DFT results

Crystal, Space group, System, Theory, Remark, Result
MoS1.486Se0.514, R3m, random alloy, r2SCAN+rVV10, -, mean Mo–S NN distance 2.40 Å; mean Mo–Se NN distance 2.52 Å
CaSc₂O₄, "Cmcm, #63", "antisite Ca on the Sc sublattice, optimal growth conditions for forming the defect", r2SCAN with HSE06 band edges, further charges may be stable, formation energy in the +1 charge state with the Fermi level at the valence band maximum 2.58 eV; formation energy in the 0 charge state with the Fermi level at the valence band maximum 1.80 eV; formation energy in the -1 charge state with the Fermi level at the valence band maximum 2.65 eV
Fe₁₁Si₅, "Pm3̄m, #221", "neutral Si vacancy defect, Wyckoff 1a, (x, y, z) = (0, 0, 0), Si-rich chemical potentials", r²SCAN, -, formation enthalpy 0.18 eV
ScTi₂N₃(010) surface, "Immm, #71", "ScTi₂N₃-terminated, with ScTi₂N₃ beneath", r²SCAN, -, work function Φ 2.46 eV